First-principles data

B3 BeTe by DFT-r2SCAN -> Poisson's ratio (Hill average) 0.213, longitudinal speed of sound in a polycrystal 4.824 km/s, transverse speed of sound in a polycrystal 2.913 km/s, elastic Debye temperature 338.7 K
SnSiO₄ (C222₁, orthorhombic) by DFT-r2SCAN (remark: doubtful: two programs disagree under PBEsol) -> Poisson's ratio (Hill average) 0.047
Sn₃TaC (Pm-3m, cubic) by HISS -> Poisson's ratio (Hill average) 0.409, longitudinal speed of sound in a polycrystal 3.805 km/s, transverse speed of sound in a polycrystal 1.492 km/s, elastic Debye temperature 187.8 K
Y₄O (Pm-3m, cubic) by DFT (LDA) -> Poisson's ratio (Hill average) 0.311, longitudinal speed of sound in a polycrystal 4.535 km/s, transverse speed of sound in a polycrystal 2.375 km/s, elastic Debye temperature 281.0 K